Task: estimate the HISS result for O vacancy in the vicinity of the a-SiO₂/a-La₂O₃ interface (6.1 Å deep in a-La₂O₃, measured from interface 1) (remark: one site in one model; a nearby site is lower; a lower state of another sort isn't counted; includes a wider rearrangement of the stack; a lower structure may be missing; the same calculation in HSE06 missed its lab check).
Answer: Fermi level above the amorphous La₂O₃ VBM at which charge states +2 and +1 have equal formation energy 3.75 eV